Simulation summary

At the MACE-MPA-0 (machine-learned potential) level, La2PdCuO6 [R-3] shows a V/N of 13 Å³ per atom.

At the rVV10 level, CdAsI [P21/m] (+3% biaxial strain in the (001) plane, other dimensions held) shows a mean distance to the closest neighbouring atom of 2.731 Å, a shortest Cd–neighbor distance in the first coordination shell of 2.727 Å and a longest center-to-vertex distance in the Cd coordination polyhedron of 2.869 Å.

At the revM06 level, Bi<sub>3</sub>SbV<sub>4</sub>O<sub>16</sub> [P2, monoclinic] (+1.6% (100) biaxial strain) shows a calculated E<sub>g</sub> of 4.9 eV.

At the SevenNet-0 (machine-learned potential) level, Ba<sub>4</sub>CuAuSi<sub>6</sub> [Fmm2, orthorhombic] shows a V/N of 26 Å³ per atom.